Calculated properties

crystal & space group & system & theory & remark & largest spin moment on one atom [μB] \\
\hline
BaSr$_2$Fe$_2$O$_6$(101) surface & I4/mmm & 3.8 Å thin film & LDA & not the ground state & 3.793 \\